Q: What does GAM give for the (010) surface of ScAgSnS3 in Cmcm (20.5 Å film)?
A: The conduction band minimum below the vacuum level is 3.99 eV.